Simulation summary

When Dy3SnC (Pm-3m) is calculated with r2SCAN, the energy of formation is -0.78 eV per atom.